Task: estimate the r²SCAN result for Ti6TaAl5 (Cmmm).
Answer: mean Bader basin volume (Ti) 12.7 Å³, mean Bader basin volume (Ta) 22.5 Å³ and mean Bader basin volume (Al) 19.4 Å³

Q: What does r²SCAN give for the Sc-Hf-Zr compound Sc2Hf2Zr (R-3m, rhombohedral)?
A: The field gradient Vzz (Sc) is -2.78 ×10²¹ V/m², the field gradient's asymmetry (Sc) is 0.00, the quadrupole coupling size (Sc) is 14.8 MHz, the highest NQR line (Sc) is 3.17 MHz, the field gradient Vzz (Hf) is 7.29 ×10²¹ V/m² and the field gradient's asymmetry (Hf) is 0.00.

Task: estimate the r2SCAN+rVV10 result for the cesium lead neptunium sulfide Cs3Pb2NpS6 (C2/m, monoclinic).
Answer: nearest neighbours (Np–S) 2.64 Å, nearest neighbours (Pb–S) 2.96 Å and nearest neighbours (Cs–S) 3.41 Å

Task: estimate the r2SCAN+U result for the yttrium titanium vanadium oxide Y2TiVO6 (P2_1/c, monoclinic).
Answer: elastic constant (C11) 295 GPa, elastic constant (C12) 151 GPa, elastic constant (C13) 109 GPa, elastic constant (C22) 331 GPa, elastic constant (C23) 124 GPa and elastic constant (C33) 292 GPa